DFT results

## Mn3Si (P63/mmc)
MACE-MPA-0 (machine-learned potential) results
remark: not the ground state
lowest Γ-point phonon frequency excluding acoustic modes (imaginary reported as negative): 69.59 cm-1